Calculated properties

* the reaction CH3CH(C)NCHCNC(CH2)CH2* → CH3CH(C)NCHCNC(CH)CH2* + H* on Ni(111): harmonic transition-state theory on RPBE//rev-vdW-DF2 log10(k_1/s⁻¹), forward step, T = 200 °C 1.3, log10(k_1/s⁻¹), forward step, T = 300 °C 3.5, log10(k_1/s⁻¹), forward step, T = 400 °C 5.0, log10 of the reverse rate constant in s⁻¹ at 300 °C, per site at unit coverages 6.7
* reaction Ni(CH2CHCH)* → Ni* + CH2CHCH* on Al/Ni-terminated NiAl(110) precovered with 6.4 Al(CH3) per nm², in-plane cell area 0.94 nm²: rev-vdW-DF2 (remark: the barrier may be far too high, as the path may not begin at the reactant's lowest pose; the saddle has no imaginary mode on a rigid slab; the barrier may be too low, as DFT didn't follow the whole path) Ni–C distance in the transition state, breaking bond 2.77 Å, zero-point energy correction to the forward activation energy -0.05 eV
* electron-induced heterolytic cleavage SF5Cl → SF5⁺ + Cl⁻ in the gas phase: PBE0-D3(BJ)//ωB97X-D3(BJ) (remark: not checked against measurements) minimum energy thermochemically required for the reaction at 0 K 8.60 eV
* aqueous oxidation of the Si-Si bond of Si(SiH3)(SnH3)(OH)-SiH3 (a cluster model of SiGeSn) by peracetic acid, 1 M etchant, +3 explicit H2O, multi-step oxidation: r2SCAN-D4/SMD//B3LYP-D4 (remark: this method missed its lab check; the change with temperature is unreliable) log10 of the per-bond transition state theory rate in s⁻¹ at 80 °C in 1 M etchant 2.8
* CH3CH2CHC* on Al-terminated Al3Ti(110): rev-vdW-DF2 adsorbate net charge from Bader charge analysis -1.73 e, adsorption-induced work function change at a coverage of one adsorbate per 1.4 nm² -0.24 eV, wavenumber of the stiffest harmonic adsorbate mode 3013 1/cm
* HfSiO4 (I41/amd), H migration by the interstitial mechanism, path: the lowest for long-range travel, charge -1: PBEsol (remark: not checked against measurements) migration barrier 0.44 eV, migration volume (positive if pressure raises the barrier) -1.1 Å3, strain derivative of the migration barrier for biaxial strain in the (001) plane (tensile positive) 0 meV/%, strain coefficient of the migration energy under uniaxial tension along [100] 0 meV/%
* amorphous Al2O3 with 7.2 OH/nm², reaction SiMe3(NMe2) → SiMe3* + NMe2* (SiMe3(NMe2) = (dimethylamino)trimethylsilane), A = 1.11 nm² per cell: ωB97M-V//r2SCAN+rVV10 (remark: r2SCAN+rVV10 missed its lab check on barriers; one patch of a glass that a learned potential made; the slab has a lower form) surface reaction barrier starting from the adsorbed state 1.40 eV, ΔE_TS (vs. separated reactants) 0.10 eV
* 2×1 Si0.5Ge0.5(001) with an adlayer of hydrogen everywhere but the reacting site, band of the symmetric Si-H stretch of SiH3 bonded to Si (2 modes per cell) at the reacting site after the step Si2H6(g) → SiH3* + SiH3* (at the two atoms of one dimer (bare Si and bare Si)), in-plane cell area of 2.5 nm²: r2SCAN+rVV10 (remark: not checked against measurements; this method's intensities are noisy on Si and Ge, and weak ones by twofold or more; the product may have lower forms) infrared band strength per cell for out-of-plane polarisation 37 km/mol
* amorphous InGaZnO4 (cooled at 3 K/ps), Ga atom (bonded to 4 O at 1.82 to 1.87 Å), defect-free, quenched sample 2: LAK on r2SCAN geometries (remark: such values missed their lab check; a learned potential made the glass) ⁷¹Ga quadrupolar coupling constant C_Q 12.4 MHz
* clean Si0.75Ge0.25(001)-2×1, strained to the lattice of Si (−1.0%), reaction SiH4(g) → SiH3* + H* (dissociative adsorption) at the two atoms of one dimer (bare Si and bare Si), 2.36 nm² cell: r2SCAN+rVV10 (remark: this method missed its lab check on barriers; one random arrangement of the alloy) barrier height referenced to the adsorbed state 0.34 eV, relative energy of the transition state (zero = separated reactants) -0.12 eV, ΔE‡_rev 2.09 eV
* [NbO(C2H4NO2)(OH)3]⁻ anion in water, distorted octahedral, singlet, ligand bound by 1 amine N and 1 carboxyl O; ligand, in any protonation state: glycinate: ωB97M-V/SMD//B3LYP-D4 with no outer waters Nb–O(carboxyl) Wiberg bond index 0.29, Wiberg bond index between Nb and the amine N of the ligand 0.32, Nb–oxo Wiberg bond index 1.77, lowest Wiberg index between niobium and a hydroxo ligand 0.69, largest Nb–hydroxide Wiberg bond order 0.79
* graphite(0001), one impact of a neutral 48 eV Ar atom, incident along the normal, aimed at a point 0.1 Å from the highest C atom, on a line that passes 0.10 Å from C at the top and 1.36 Å from C at the top, slab at 0 K, depths below the host's highest atom, negative above it: r2SCAN molecular dynamics (remark: one trajectory, not a mean) instantaneous penetration depth of the projectile at 0.9 fs -3.42 Å, instantaneous penetration depth of the projectile at 5.1 fs -2.77 Å, instantaneous penetration depth of the projectile at 9.4 fs -2.12 Å, instantaneous penetration depth of the projectile at 14 fs -1.48 Å, instantaneous penetration depth of the projectile at 18.3 fs -0.98 Å, instantaneous penetration depth of the projectile at 20.5 fs -0.80 Å
* β-Si3N4(0001) terminated with 6.0 NH2 and 6.0 NH groups per nm², reaction N-TaCl4* + NH3 → N-TaCl3(NH2)* + HCl (co-reactant's ligand exchange; following N-H* + TaCl5 → N-TaCl4* + HCl; the grafted Ta is bonded to one N of the surface; one surface proton has also moved), A = 1.50 nm² per surface cell: transition-state theory on r2SCAN+rVV10 (remark: this method missed its lab check on barriers; the products lie above the transition state; the saddle may be that of another motion) log10 of the rate constant in s⁻¹ from the adsorbed state at 400 °C 3.2
* GaP, V_P-V_Ga complex, charge +2, spin 1, about Cs symmetry, nucleus: P with 4 Ga at 2.36 to 2.37 Å, 3.87 Å from the atom with the most spin: PBEsol on HSE06 geometries net unpaired spin inside the atomic Voronoi polyhedron 0.041 electrons
* the reaction dmap* → CH3CHCH2N(CH3)CH3* + O* on Ni/Si-terminated NiSi(111), dmap: 1-dimethylamino-2-propoxide: rev-vdW-DF2 (remark: not checked against measurements) reaction energy E_rxn, non-interacting separate adsorbates -1.20 eV
* amorphous In-Ga-Zn oxide (In:Ga:Zn = 3:1:1), O atom (bonded to 2 In and 1 Ga; 2.93 Å from the defect) at an O vacancy (charge +2; the missing O was bonded to 2 In and 1 Zn; nearest metals In at 2.6 Å, In at 2.6 Å, Zn at 2.9 Å, Ga at 3.1 Å and In at 3.5 Å): r2SCAN (remark: such values missed their lab check; a learned potential made the glass; includes a lasting rearrangement of the glass) ¹⁷O C_Q 4.74 MHz, η (EFG) 0.48
* missing O atom near the interface of amorphous HfO2 with amorphous InGaZnO4, d = 5.1 Å from interface 1 into a-InGaZnO4, first shell 2 Ga / 1 In / 1 Zn, E_F = E_V (a-InGaZnO4), μ ref. O2 molecule: r2SCAN (remark: one site in one model; not checked against measurements) defect formation energy in charge state +1 2.93 eV, defect formation energy in charge state 0 4.27 eV
* layered hexagonal (held flat) GaN with Sc on 25% of the cation sites, clamped to the wurtzite phase's (0001) plane at -3% biaxial strain, one quasi-random Ga36Sc12N48 cell: r2SCAN+rVV10 (remark: not checked against measurements) energy relative to the wurtzite film 563.6 meV per formula unit
* H interstitial in amorphous In-Ga-Zn-O (In:Ga:Zn = 1:3:2): r2SCAN (remark: a learned potential made the glass; the activation energy is too high, to judge by measurements) standard deviation across samples of the long-range diffusion barrier starting from the lowest-energy site, charge +1 0.20 eV
* self-trapped holes (a peroxide at charge +2) in amorphous In-Ga-Zn oxide (In:Ga:Zn = 4:1:1), on atoms within a few Å of an O site at the top of the valence band, originally bonded to Zn at 1.91 Å, Zn at 1.91 Å, In at 2.12 Å, Fermi level at the conduction band minimum, against the perfect film: HISS (remark: a learned potential made the glass; not checked against measurements, and a related check on crystals missed; a single hole may be bound too weakly; one site in one model) formation energy in charge state +1 2.11 eV
* clean (110) surface of molybdenum, reaction C4H9S* → C4H9* + S* at a full inhibitor layer of butanethiol (bound by BuSH → C4H9S* + ½ H2; 5.9 per nm²), A = 1.54 nm² per cell: optB88-vdW//r2SCAN+rVV10 (remark: r2SCAN+rVV10 missed its lab check on layers' densities and losses; the products may lie far above their lowest places) reaction energy excluding product desorption 0.06 eV
* hydroxylated monoclinic ZrO2(-111), with 4.5 bridging OH per nm², reaction C2H5O* → C2H4 + O* + H* at a full inhibitor layer of ethanol (bound by EtOH + OH* → C2H5O* + H2O; 4.5 per nm²), 1.33 nm² cell: r2SCAN+rVV10 product-state length of the newly formed H–O bond 0.97 Å
* gas-phase dissociative ionization e⁻ + n-C3F7I → n-C3F7⁺ + I + 2 e⁻, parent molecule: heptafluoro-1-iodopropane: ωB97M-V//ωB97X-D3(BJ) minimum energy thermochemically required for the reaction at 0 K 11.19 eV
* pseudomorphic Al on Re(0001): r2SCAN+rVV10 lattice mismatch strain with respect to the film's own fcc (111) (positive for a film in tension) -2.5 %